compound; symmetry; theory; optical anisotropy Δn; RI
CdCN₂; R-3m, rhombohedral; r2SCAN, of the electrons alone; 0.650; 2.037
MoO₃·H₂O; Cmc2₁, orthorhombic; r2SCAN, of the electrons alone, at long wavelengths; 0.523; 2.005